Computed values

Within PET-OMat-S (machine-learned potential), a sodium atom occupying a niobium lattice site in Nb3Te (#223) (1 out of 24) is found to have a substitution energy of 1.79 eV.
SrPb3Cu2O6 (#5) was studied in vdW-DF-cx, where its largest spin moment on one atom equals 0.001 μB.
Within mBEEF, Ag12Sn2BiSb (#139) is found to have a formation energy of 0.00 eV per atom.
Within SCAN+rVV10, Sr2Mg2GaSn (#26) is found to have a density of states within about 0.4 eV of the Fermi level of 0.470 states/eV per atom.
The (11-20) face of LaAuCu2 (#160) (8.6 Å thick film) was studied in r²SCAN+rVV10, where its work function equals 3.71 eV.
Within HSE06, CaMg3O8 (#148) is found to have a volume of 10.2 Å³ per atom.
Within r2SCAN, La3Al2 (#127) is found to have a formation energy of -0.31 eV per atom.
A manganese atom occupying an iron lattice site in Mg2FeTaO6 (#146) (1 out of 4) was studied in PBEsol+DMFT (remark: not the ground state), where its largest lasting moment of a d shell in the paramagnet equals 4.715 μB and its largest instantaneous moment of a d shell equals 4.742 μB.
Within PET-OMat-S (machine-learned potential), Ba2SrFeO6 (#87) (remark: without LO-TO splitting) is found to have a highest zone-center phonon of 618 cm⁻¹.
A neutral Co-on-Fe antisite (6-fold site) in FeCo2 (R3m) (24-atom cell) was studied in HSE06, where its density of states within about 0.4 eV of the Fermi level equals 0.332 states/eV per atom, its spin polarisation near the Fermi level equals -41.81 %, its net spin moment of the cell equals 53.53 μB and its largest spin moment on one atom equals 3.276 μB.
Within r2SCAN, a hafnium atom occupying a scandium lattice site (10-fold site) in Sc3Pd2 (#148) (1 out of 18) is found to have a density of states within about 0.4 eV of the Fermi level of 1.013 states/eV per atom.
La3PdSn3Ge2 (P-62m) was studied in r2SCAN, where its formation energy equals -0.80 eV per atom.
A bromine atom occupying a selenium lattice site (site 3 of 3) in TaW3S5Se3 (#1) (1 out of 6) was studied in HSE06+D3(BJ), where its density of states within about 0.4 eV of the Fermi level equals 0.129 states/eV per atom.
Within rev-vdW-DF2, Y6S3Te5Se (Cm) (remark: doubtful) is found to have an electron effective mass of 0.56 electron masses.
The (1 0 0) face of AuAg4Al (#65) (7.8 Å thick film) was studied in LDA, where its work function equals 4.76 eV.
A neutral tin-site vacancy (site 2 of 6) in CdSn6ZnO8 (#6) (32-atom supercell) was studied in HSE06+D3(BJ), where its density of states within about 0.4 eV of the Fermi level equals 0.050 states/eV per atom.
The (1 1 0) face of SnPtGe (#216) (4.4 Å thick film) was studied in r²SCAN+SOC, where its surface energy equals 0.75 J/m².
A neutral Au vacancy in BaLaAuTe3 (Cmcm) (36-atom cell, from the pure elements) was studied in PET-OMAD-S (machine-learned potential), where its formation energy equals 0.46 eV.
Within HSE06, Nb3GaC2 (#194) is found to have a density of states within about 0.4 eV of the Fermi level of 0.207 states/eV per atom.
An iridium atom occupying a zirconium lattice site in cubic BaZrO3 (1 out of 8) was studied in r²SCAN+rVV10, where its substitution energy equals 9.06 eV.
Within r²SCAN+D4, the (11-20) face of CdZn2S2Se (#160) (5.9 Å thick film) is found to have an electron affinity of 3.58 eV.
The (1 1 0) face of Ag4CuIn (#123) (4.2 Å thick film) was studied in HISS, where its work function equals 4.33 eV.
V substituting for Ti in HfZr2TiS8 (P3m1) (1 in 4) was studied in r²SCAN+D3(BJ)-ATM (remark: doubtful: the run may have ended in a false, metastable or unconverged electronic or spin state), where its computed gap between filled and empty levels equals 0.000 eV.
A neutral germanium-site vacancy (next to 4 Si) in ordered Si0.5Ge0.5 (#146) (32-atom supercell) was studied in GFN1-xTB (tight binding), where its computed gap between filled and empty levels equals 0.000 eV.
Within WC, the (11-20) face of ordered ScTe0.5Se0.5 (#187) (9.7 Å thick film) is found to have a computed band gap of 0.00 eV.
Within r2SCAN, ordered Ta0.25Nb0.75W2 (#8) is found to have a bulk modulus of 270 GPa.
A neutral mercury-site vacancy (next to 4 S) in Hg2Zn4S3Se3 (#1) (24-atom supercell) was studied in HSE06, where its computed widest gap near the Fermi level equals 1.789 eV and its computed gap between filled and empty levels equals 0.000 eV.
Within r2SCAN, a neutral tungsten-site vacancy in Ta5W (#65) (Ta-rich environment, 24 atoms per supercell) is found to have a formation energy of 3.27 eV.
Within TASK, a hafnium atom occupying a tin lattice site in chalcopyrite-type ZnSnP2 (1 out of 8) is found to have a computed widest gap near the Fermi level of 1.639 eV and a computed gap between filled and empty levels of 1.639 eV. Measurements on undoped ZnSnP2 (I-42d) find a band gap of 1.45 eV (298 K).
Within PBEsol, a neutral Mn vacancy (next to 2 Mn and 6 Sb) in Mn4SnSb3 (P-6m2) (32-atom cell, from the pure elements) is found to have a formation energy of 0.17 eV.
Within vdW-DF2, Ti2Pt2InSb (#122) (remark: doubtful: it includes the strain energy of another functional's geometry) is found to have a formation energy of -0.47 eV per atom.
A silver atom occupying a magnesium lattice site in calcium titanate-type MgAl2O4 (1 out of 10) was studied in r²SCAN+D3(BJ)-ATM, where its substitution energy equals 7.06 eV.